First-principles data

2H-MoS2 (P63/mmc) with F on 1% of the S sites (3.7×10²⁰ cm⁻³), bulk layered crystal, periodic array of neutral dopants, at the undoped r2SCAN+rVV10 lattice, site symmetry m, no spin-orbit coupling / LAK on r2SCAN+rVV10 geometries (remark: not checked against measurements; another form is close in energy, and other methods may prefer it) / energy of the conduction valley at K relative to the band edge in the undoped host: 0.039 eV / variation with doping of Ec,K − E_CBM: -0.013 eV